{"formula": "Ta5Nb3N8", "sg": "Amm2, orthorhombic", "xc": "r2SCAN+SOC", "heat of formation [eV atom⁻¹]": -1.3}
{"formula": "SnPt3Te8", "sg": "C2/m, monoclinic", "xc": "r2SCAN+D3(BJ)", "heat of formation [eV atom⁻¹]": -0.4}
{"formula": "Mn3CoIn4", "sg": "P4/mmm, tetragonal", "xc": "PBEsol", "heat of formation [eV atom⁻¹]": 0.2}
{"formula": "Ta2CoIrSi2", "sg": "P-4m2, tetragonal", "xc": "SevenNet-0 (machine-learned potential)", "heat of formation [eV atom⁻¹]": -0.5}
{"formula": "Zr2Ag", "sg": "I4/mmm, tetragonal", "xc": "SCAN", "remark": "doubtful: it includes the strain energy of another functional's geometry", "heat of formation [eV atom⁻¹]": -0.1}
{"formula": "Ti6RhPd", "sg": "Pm-3", "xc": "optB88-vdW", "heat of formation [eV atom⁻¹]": -0.4}
{"formula": "CS2", "sg": "Pnma, orthorhombic", "xc": "PET-OMat-S+D3(BJ) (machine-learned potential)", "heat of formation [eV atom⁻¹]": 0.2}
{"formula": "ZrTl6", "sg": "Fm-3m, cubic", "xc": "r²SCAN", "heat of formation [eV atom⁻¹]": 0.1}
{"formula": "Cu2SnO4", "sg": "C2/m, monoclinic", "xc": "PBEsol", "heat of formation [eV atom⁻¹]": -1.0}
{"formula": "CoNiAlSi2", "sg": "P2/c, monoclinic", "xc": "r²SCAN", "heat of formation [eV atom⁻¹]": -0.5}
{"formula": "LiPd2Zn", "sg": "Fm-3m", "xc": "optB88-vdW", "heat of formation [eV atom⁻¹]": -0.6}
{"formula": "Au2In2C3", "sg": "R3m", "xc": "revTPSS", "remark": "doubtful: it includes the strain energy of another functional's geometry", "heat of formation [eV atom⁻¹]": 1.4}
{"formula": "Pt2Hg3Se2Te3", "sg": "C2/m", "xc": "PBEsol", "heat of formation [eV atom⁻¹]": -0.2}
{"formula": "Cs2NaNbOCl5", "sg": "I4mm, tetragonal", "xc": "PBEsol", "heat of formation [eV atom⁻¹]": -1.9}
{"formula": "Ta2ReS4Se2", "sg": "P3m1, trigonal", "xc": "PBEsol", "remark": "doubtful: it includes the strain energy of another functional's geometry", "heat of formation [eV atom⁻¹]": -0.8}
{"formula": "Cd2Zn3S3Se2", "sg": "R-3m", "xc": "MACE-MPA-0 (machine-learned potential)", "heat of formation [eV atom⁻¹]": -0.5}
{"formula": "Al5HfN6", "sg": "C2/m", "xc": "PET-OMat-S (machine-learned potential)", "heat of formation [eV atom⁻¹]": -1.2}
{"formula": "TiMnCoGa", "sg": "F-43m, cubic", "xc": "PBEsol", "heat of formation [eV atom⁻¹]": -0.4}
{"formula": "HfPdMn", "sg": "I4mm", "xc": "r²SCAN", "remark": "not the ground state", "heat of formation [eV atom⁻¹]": -0.5}
{"formula": "Sc5Mn4Cu", "sg": "P4/mmm", "xc": "SevenNet-0 (machine-learned potential)", "heat of formation [eV atom⁻¹]": 0.0}
{"formula": "monoclinic Cu2GeS3", "xc": "r²SCAN", "heat of formation [eV atom⁻¹]": -0.4, "lab value": "formation enthalpy -213.7 kJ/mol (298 K, EMF)"}
{"formula": "Tm3PbB", "sg": "Pm-3m, cubic", "xc": "PET-OMat-S (machine-learned potential)", "heat of formation [eV atom⁻¹]": -0.4}
{"formula": "CuInSbO4", "sg": "Imma, orthorhombic", "xc": "SevenNet-0 (machine-learned potential)", "heat of formation [eV atom⁻¹]": -1.1}
{"formula": "Ti3Pt3Ge2Si", "sg": "Imm2", "xc": "r2SCAN+rVV10", "remark": "doubtful: it includes the strain energy of another functional's geometry", "heat of formation [eV atom⁻¹]": -1.0}
{"formula": "MgCuGaTe3", "sg": "Cm, monoclinic", "xc": "PBEsol", "heat of formation [eV atom⁻¹]": -0.4}
{"formula": "RhC6N6H3", "sg": "P-31m, trigonal", "xc": "PET-OMat-S (machine-learned potential)", "heat of formation [eV atom⁻¹]": 0.2}
{"formula": "Zn6SSe2Te3", "sg": "Amm2, orthorhombic", "xc": "MS1", "remark": "doubtful: it includes the strain energy of another functional's geometry", "heat of formation [eV atom⁻¹]": -0.5}
{"formula": "LiAg3HfTe4", "sg": "P-43m, cubic", "xc": "HSE06", "heat of formation [eV atom⁻¹]": -0.6}
{"formula": "Pd2CuSn", "sg": "P4/mmm, tetragonal", "xc": "RPA@r2SCAN", "heat of formation [eV atom⁻¹]": -0.4}
{"formula": "Ag2PdHg2Cl8", "sg": "C2/m", "xc": "HSE06", "remark": "doubtful: it includes the strain energy of another functional's geometry", "heat of formation [eV atom⁻¹]": -0.6}
{"formula": "Ba5Mg", "sg": "P4/mmm, tetragonal", "xc": "r²SCAN", "heat of formation [eV atom⁻¹]": 0.0}
{"formula": "Hg6S5Te", "sg": "C2", "xc": "vdW-DF-cx", "remark": "doubtful: it includes the strain energy of another functional's geometry", "heat of formation [eV atom⁻¹]": -0.1}